| Compound | Space group | System | Theory | Remark | Result |
|---|---|---|---|---|---|
| an isolated pair of neutral Na and Co atoms | - | lowest electronic state found, classical scattering by the repulsive part of the potential, by centre-of-mass energy | scalar-relativistic LDA | not checked against measurements | momentum-transfer cross section (at 100 eV) 2.62 Å²; momentum-transfer cross section (at 300 eV) 1.50 Å²; momentum-transfer cross section (at 1000 eV) 0.710 Å²; momentum-transfer cross section (at 3000 eV) 0.330 Å² |
| initially pristine α-MoO₃(010) after substitution of 2 F for each of 3.1 O atoms per nm² | - | cell area 1.29 nm² | r2SCAN+rVV10 | a rebuilt layer, which a real surface needn't reach; from a provisional projection; the slab may be too thin | mean ICOHP of the intact back bonds to O before the modification (surface Mo bonded to 1 F of the added atoms) -5.71 eV; mean ICOHP of the intact back bonds to O after the modification (surface Mo bonded to 1 F of the added atoms) -5.95 eV |
| single Ir atom on freestanding monolayer 1H-MoS₂ with an O_S substitutional defect in the upper face | - | - | rev-vdW-DF2 on r2SCAN+rVV10 geometries | the same calculation in r2SCAN+rVV10 missed its lab check; a lower state that displaces an atom of the sheet isn't counted | binding energy (at its deepest site, against the free atom, positive if bound) 3.47 eV; energy relative to an adatom on the pristine sheet (at its deepest site) -0.01 eV |
| clean Cu(111) | - | isopropoxodimethylaluminium adsorbed on a full inhibitor layer of acetic acid (bound by AcOH → C2H3O2* + ½ H2; 6.7 per nm²), surface cell area 1.48 nm², p = 10 Pa | transition-state theory on optB88-vdW//r2SCAN+rVV10 | not checked against measurements; the inhibitors move aside, over an unknown barrier; with estimated vibrations | log10 of the equilibrium fractional coverage by the intact molecule, ignoring reactions (250 °C) -8.2 |
| Σ21 (111) twist grain boundary in rock-salt TiN | - | - | r2SCAN meta-GGA | - | radius of the largest interstitial hole, to the nearest nucleus 1.87 Å |
| gaseous YCl3 | - | name: yttrium trichloride | ωB97M-V//ωB97X-D3(BJ) | - | change in the cation's energy on relaxing from the neutral's geometry -0.98 eV; change in the anion's energy on relaxing from the neutral's geometry -0.12 eV |
| silicon nitride Si-N scission by HF₂⁻ with NH₄⁺ (aqueous, cluster model Si(NH₂)₂F-NHSiH₃) | - | 1 M pre-complexed etchant, +3 explicit H2O, associative route | ωB97M-V/C-PCM//B3LYP-D4 | this method missed its lab check | Gibbs energy of the third intermediate relative to the separated reactants (adduct, 25 °C) -68.0 kJ/mol; Gibbs energy of the fourth transition state relative to the separated reactants (H transfer, 25 °C) -9.9 kJ/mol; Gibbs energy of the fourth intermediate relative to the separated reactants (adduct, 25 °C) -14.5 kJ/mol; Gibbs energy of the fifth transition state relative to the separated reactants (H transfer, 25 °C) -12.3 kJ/mol; Gibbs energy of the fifth intermediate relative to the separated reactants (adduct, 25 °C) -31.1 kJ/mol; Gibbs energy of the sixth transition state relative to the separated reactants (Si-N breaks, 25 °C) -9.3 kJ/mol |
| N on O's site in amorphous InGaZnO4 of low density (4.75 g/cm³) | - | at an O site originally bonded to Ga at 1.82 Å, In at 2.06 Å, In at 2.11 Å, Fermi level at the conduction band minimum, against ½N2 and ½O2 | r2SCAN meta-GGA | a learned potential made the glass; not checked against measurements, and a related check on crystals missed; one site in one model | formation energy (charge +1) 5.52 eV; formation energy (charge -1) 4.55 eV |
| indium monophosphide | - | Cl at the P position, +2 charge state, 1 × 10²⁰ defects per cm³, at 300 K within the relaxation time approximation, excluding scattering by free carriers | PBEsol (partly with r2SCAN force constants) + T-matrix and Boltzmann transport | the same calculation in r2SCAN missed its lab check on dopants that give free carriers; the defect's scattering is probably a little low | phonon frequency (below which 50% of the heat is carried) 0.90 THz; phonon mean free path (below which 50% of the heat is carried) 400 nm |
| surface reaction Mo(CH₂CHCH₂)(ads) + O(ads) → Mo(ads) + CH₂CH(CH₂)O(ads) on Mo(111) | - | - | RPBE//rev-vdW-DF2 | this method puts whole depositions too far uphill | reaction energy (each species adsorbed separately) 1.47 eV |
| the reaction SiCl3F* → SiCl3* + F* on Si-terminated C54-TiSi2(111) | - | - | RPBE//rev-vdW-DF2 | not checked against measurements | reaction energy (each species adsorbed separately) -0.08 eV |
| the gas-phase dissociative electron attachment e⁻ + SeCl(NH2) → Se(NH2)⁻ + Cl | - | - | ωB97M-V//ωB97X-D3(BJ) | not checked against measurements | thermochemical threshold energy at 0 K 1.24 eV |
| diffusion of the interstitial N along the Σ5 (210)[001] symmetric tilt grain boundary in L12 Al3Sc | - | - | RPBE | not checked against measurements | migration barrier (along [001]) 0.77 eV; migration barrier (along [1-20]) 0.93 eV; migration barrier in the easiest direction minus the bulk's -0.13 eV; migration barrier in the easiest direction minus the bulk's, plus the segregation energy -0.83 eV |
| bare Si(001) slab with the (2×1) reconstruction | - | band of the bend of GeH bonded to three Si (2 modes per cell) at the reacting site after the step SiH2Cl2(g) → SiHCl2* + H* (at neighbouring atoms of two dimers in one row (bare Ge and bare Ge)), simulation cell of 2.4 nm² | r2SCAN+rVV10 | the product may have lower forms | harmonic wavenumber of the band's lowest mode 572 cm-1; harmonic wavenumber of the band's highest mode 576 cm-1 |
| amorphous multicomponent oxide with In, Ga and Zn cations in a mole ratio of 4:2:3 | - | O atom (neighbours Ga at 1.93 Å (which has 4 O), Zn at 1.94 Å (3 O), Zn at 2.00 Å (4 O), Zn at 2.16 Å (4 O); 2.61 Å from the defect) at an O vacancy (charge +2; the missing O was bonded to 2 In and 2 Zn; nearest metals Zn at 2.3 Å, In at 2.5 Å, Zn at 2.6 Å, In at 3.1 Å and In at 3.3 Å), broadening width 1 eV, energies corrected to reproduce the experimental peak in ZnO | r2SCAN with a full core hole | not checked against measurements; a learned potential made the glass | peak cross-section of the O K-edge absorption (1st of 3 peaks) 1.32 Mb; peak cross-section of the O K-edge absorption (2nd of 3 peaks) 0.78 Mb; peak cross-section of the O K-edge absorption (3rd of 3 peaks) 0.57 Mb |
| amorphous Al2O3 with 7.2 OH per nm² | - | reaction O-H* + Ru(EtCp)2 → O-Ru(EtCp)* + EtCpH (Ru(EtCp)2 = bis(ethylcyclopentadienyl)ruthenium), 1.11 nm² cell, gas at 10 Pa | transition-state theory on ωB97M-V//r2SCAN+rVV10 | not checked against measurements; one patch of a glass that a learned potential made; the slab has a lower form | Arrhenius activation energy of desorption of the gaseous product (250 °C) 0.79 eV; log10 of the rate constant of desorption of the gaseous product in s⁻¹ (250 °C) 12.6 |
| amorphous indium zinc oxide (1:2 In:Zn) with one O replaced by F | - | O site, originally CN = 4 with r(O–Zn) = 1.96, 2.03 Å and r(O–In) = 2.06, 2.46 Å, EC − EF = 0, w.r.t. ½F₂ and ½O₂ | DD-PBE0 | a learned potential made the glass; not checked against measurements; one site in one model | formation energy (charge +1) -1.23 eV; formation energy (charge -1) -0.32 eV |
| SiH₃SiHSiH₃ adsorbed on Si-terminated MnP-type RhSi(011) (axes b < a < c) | - | - | rev-vdW-DF2 | an adsorbate has partly split | shortest bond from adsorbate Si to surface Rh 2.38 Å; shortest bond from adsorbate Si to surface Si 2.54 Å; shortest bond from adsorbate H to surface Rh 1.70 Å; shortest bond from adsorbate H to surface Si 1.78 Å; longest Si-H bond length within the adsorbate 1.76 Å; longest Si-Si bond length within the adsorbate 2.87 Å |
| nickel | - | Pt at a substitutional site | GGA-PBEsol | the same calculation in RPBE missed its lab check | isotropic principal value of the elastic dipole (positive if it expands the crystal) 8.1 eV |
| HF₂⁻-induced splitting of the Si–N bond of the water-solvated silicon nitride cluster Si(NH₂)₃-N(SiH₃)₂ | - | with 3 extra explicit water molecules and 1 M etchant, via an associative route other than the lowest route identified | PBE0-D3(BJ)/SMD//B3LYP-D4 | this method missed its lab check; ωB97M-V's Si-N barriers are far below those from measured etch rates | Gibbs energy barrier at 25 °C (largest rise from the reactants or any minimum reached first) 82.1 kJ/mol |
| reaction Mo((CH3)3CN)2(N(CH3)2)2(NH2)* → Mo((CH3)3CN)2(N(CH3)2)2* + NH2* on Mo/N-terminated β-Mo2N(001) | - | - | harmonic transition-state theory on rev-vdW-DF2 | this method missed its lab check on barriers | log10 of the forward rate constant in s⁻¹ (200 °C) 9.4; log10 of the forward rate constant in s⁻¹ (300 °C) 10.1; log10 of the forward rate constant in s⁻¹ (400 °C) 10.6; log10 of the backward rate constant in s⁻¹ (300 °C, per site at unit coverages) -0.5 |
| unimolecular gas-phase decomposition of SiF₃(NiPr₂) to SiF₃ + NiPr₂ | - | - | B2GP-PLYP-D3(BJ)//ωB97X-D3(BJ) | not checked against measurements | bond dissociation energy at 0 K 4.49 eV |
| aluminium | Fm-3m, no. 225 | freestanding 1.79-nm-thick (100)-oriented thin film, 9 ML thick | RPBE on rescaled r2SCAN geometries | - | density of states at the Fermi level 0.429 states/(eV atom) |
| 3C-SiC (F-43m) with Al on 3.7% of the Si sites (1.8×10²¹ cm⁻³) | - | periodic array of neutral dopants, at the undoped r2SCAN lattice, no spin-orbit coupling | HSE06 on r2SCAN geometries | not checked against measurements | band velocity relative to the undoped band's (corrected for the array's band folding, at the Fermi surface) 0.93; spectral weight kept by the unfolded band (at the Fermi surface) 85 %; share of the band on Al (at the Fermi surface) 3.6 %; share of the band on the replaced atom before doping (at the Fermi surface) 1.0 % |